Computed values

| Compound | System | Theory | Remark | Result |
|---|---|---|---|---|
| adsorbate-free amorphous InGaZnO4 | etch step *GaBr + *O + HBr(g) → *GaBr-Br + *O-H (HBr splitting its H-Br bond; once the site has reacted with 1 HBr), at a site with one Ga that starts bonded to O at 1.83, O at 1.86, O at 1.87 and Br at 2.28 Å, 1.16 nm² cell | RPBE//r²SCAN+rVV10 | not checked against measurements; one patch of a glass that a learned potential made | binding energy of the reactant to the surface (negative if bound) -0.33 eV |
| fluorine-terminated m-HfO2(-111) with a F surface density of 18.3 nm⁻² | ligand transfer F* + Zn(C2H5)2 → C2H5* + ZnF(C2H5), which hands C2H5 to a top Hf atom (originally bonded to 5 F and 3 O), 1.31 nm² surface cell | rev-vdW-DF2//r²SCAN+rVV10 | not checked against measurements; the starting site has a lower form; the surface is metastable, as it has a lower form | initial-state adsorption energy E_ads (negative values indicate binding) -0.42 eV; reaction energy ΔE = E(separated products) − E(separated reactants) 1.05 eV; final-state energy before desorption, relative to the separated reactants -0.24 eV; E_des(product) 1.30 eV |
| clean silicon (001) surface with a 2×1 reconstruction | reaction PH3(g) → PH2* + H* (dissociative adsorption) at the two atoms of one dimer (bare Ge and bare Ge), 2.36 nm² surface cell | HSE06-D3(BJ)//r²SCAN+rVV10 | not checked against measurements; the adsorbed state is at another site | binding energy before reaction (negative if bound) -1.42 eV |
| α-quartz SiO2(0001) with 9.7 geminal silanols per nm² | etch step (*O)2SiF2 + CF2(g) → (*O)SiF2-CF2-*O (CF2 inserting into the Si-O back bond), 1.44 nm² cell | r²SCAN+rVV10 | not checked against measurements | binding energy of the reactant to the surface (negative if bound) -0.51 eV; product energy relative to the separated reactants -0.42 eV; ΔE_r for the best of the sites examined (separated reactants to product) -0.81 eV |
| β-Si3N4 (0001) surface with NH2 and NH densities of 6.0 and 6.0 nm⁻², respectively | reaction N-AlMe(OiPr)* + NH3 → N-Al(NH2)(OiPr)* + CH4 (co-reactant's ligand exchange; following N-H* + AlMe2(OiPr) → N-AlMe(OiPr)* + CH4; the grafted Al is bonded to one N and two NH2 of the surface), 1.50 nm² surface cell | HSE06-D3(BJ)//r²SCAN+rVV10 | not checked against measurements | binding energy before reaction (negative if bound) -0.37 eV; net reaction energy including product desorption, from separated reactants to separated products -0.83 eV; product-complex energy relative to the separated reactants (products adsorbed, not yet desorbed) -1.00 eV; energy required to desorb the gaseous product 0.17 eV |
| Br-terminated Ge(100)-(2×1) (one Br per dimer atom) | etch step (*Ge)2(*GeBr)GeBr + HBr(g) → (*Ge)2GeBr2 + *GeHBr (HBr breaking the Ge-Ge dimer bond), 1.28 nm² surface cell | HSE06-D3(BJ)//r²SCAN+rVV10 with a ωB97M-V cluster correction | not checked against measurements | binding energy of the reactant to the surface (negative if bound) -0.20 eV; product energy relative to the separated reactants 0.36 eV |
| F-terminated Si(100)-(2×1) (one F per dimer atom) | etch step (*Si)2(*SiF)SnF + HF(g) → (*Si)2SnF2 + *SiHF (HF breaking the Sn-Si dimer bond; Sn in place of the reacting Si atom), 1.18 nm² surface cell | HSE06-D3(BJ)//r²SCAN+rVV10 | not checked against measurements | binding energy of the reactant to the surface (negative if bound) -0.27 eV; product energy relative to the separated reactants -0.39 eV |
| diamond(111), with one H on each top C atom | reaction C-H* + HfCl4 → C-HfCl3* + HCl (ligand exchange on a hydrogen-ended surface), 0.88 nm² surface cell | r²SCAN+rVV10 | not checked against measurements | binding energy before reaction (negative if bound) -0.40 eV; net reaction energy including product desorption, from separated reactants to separated products 2.44 eV; product-complex energy relative to the separated reactants (products adsorbed, not yet desorbed) 2.19 eV; energy required to desorb the gaseous product 0.24 eV |
| otherwise hydrogen-covered (000-1) face of 4H-SiC with bilayer steps | reaction SiH3CH3(g) → SiH2CH3* + H* (dissociative adsorption; SiH2CH3 goes to the C atom and H to the Si atom) at an atom of a step's edge and a top atom bonded to it (bare Si and bare C), 2.62 nm² surface cell | r²SCAN+rVV10 | not checked against measurements | binding energy before reaction (negative if bound) -0.49 eV; reaction energy from separated reactants to product -3.16 eV |
| Cl-passivated Si0.75Ge0.25(001)-(2×1) strained to the Si lattice constant (−1.0%) | reaction H2(g) + Cl* → H* + HCl(g) (exchange with a surface group; the two bonds swap partners) at a surface Si atom, 2.36 nm² surface cell | ωB97M-V//r²SCAN+rVV10 with a CCSD(T) cluster correction | not checked against measurements; one random arrangement of the alloy | binding energy before reaction (negative if bound) -0.04 eV; net reaction energy including product desorption, from separated reactants to separated products 0.70 eV; product-complex energy relative to the separated reactants (products adsorbed, not yet desorbed) 0.53 eV; energy required to desorb the gaseous product 0.17 eV |
| bare GaN(10-10) | reaction AsH3(g) → AsH2* + H* (dissociative adsorption; AsH2 goes to the Ga atom and H to the N atom) at two bonded surface atoms (bare Ga and bare N), 1.32 nm² surface cell | HSE06-D3(BJ)//r²SCAN+rVV10 | not checked against measurements | binding energy before reaction (negative if bound) -1.01 eV; reaction energy from separated reactants to product -2.75 eV |
| Cu(111) surface, no adsorbates or surface termination groups | reaction WCl5 → WCl4* + Cl* (dissociative adsorption), 0.88 nm² surface cell | RPBE//r²SCAN+rVV10 | not checked against measurements | binding energy before reaction (negative if bound) -0.01 eV; reaction energy from separated reactants to product -0.04 eV; energy of reaction from isolated reactants to product, at the best site identified -0.13 eV |
| clean Si(001)-2×1 | reaction PH3(g) → PH2* + H* (dissociative adsorption; PH2 goes to the Si atom and H to the Ga atom) at the two atoms of one dimer (bare Si and bare Ga), 2.36 nm² cell | HSE06-D3(BJ)//r²SCAN+rVV10 | not checked against measurements; the adsorbed state is at another site | binding energy before reaction (negative if bound) -1.32 eV |